[RPBE on r²SCAN geometries] Al3Ni2 (P-3m1, No. 164), Ga impurity, Δμi ≤ 0 and vacancy E_f ≥ 0 as the only bounds on the rich limits, no limits from other compounds (remark: the same calculation in r2SCAN missed its lab check; this route is in doubt): equilibrium activation energy for diffusion by the Ni vacancy mechanism, relative to its most stable site (Ni-rich limit) = 6.54 eV, Q (V_Al mechanism, equilibrium, Ni-rich, from the most stable site) = 2.42 eV, Q (V_Ni mechanism, equilibrium, Al-rich, from the most stable site) = 2.81 eV, equilibrium activation energy for diffusion by the Al vacancy mechanism, relative to its most stable site (Al-rich limit) = 3.64 eV